| compound | system | functional | remark | result |
|---|---|---|---|---|
| free-standing (001) slab of nonpolar orthorhombic (Pbcn) ZrO₂ with 6 cation layers | indexed on a 5.0 × 5.6 × 5.2 Å cell, with 2 H2O taken up on each face per 28 Å² cell | HSE06 on r²SCAN+rVV10 geometries | not checked against measurements; the Pbcn crystal isn't quite a minimum; it may have no barrier to the lower form; sensitive to the arrangement of H; only metastable | magnitude of the difference between its faces' vacuum levels 0.00 eV |
| Co(0001) with adsorbed CHCHC | - | rev-vdW-DF2 | this method missed its lab check | formation energy (against CH4(g) and H2(g)) 3.45 eV |